Calculated properties

Q: What does PBE give for orthorhombic Zr<sub>3</sub>SiO<sub>4</sub> (Imm2)?
A: The density of states within about 0.2 eV of the Fermi energy is 0.389 states/eV per atom.

Task: estimate the MACE-MPA-0 (machine-learned potential) result for L10 PtZn (P4/mmm) (-3.6% biaxial strain in the (001) plane, other dimensions held).
Answer: lowest zone-center optical phonon frequency (negative if imaginary) 165.6 cm-1

Q: What does optB88-vdW give for hexagonal TiNbAlC (P-6m2)?
A: The density of states within about 0.2 eV of the Fermi energy is 0.349 states/eV per atom.

Task: estimate the HSE06@PBE result for trigonal molybdenum sulfide selenide (MoSeS) (P-3m1) (-1.5% uniaxial strain along [11-20]).
Answer: calculated lowest direct bandgap 1.259 eV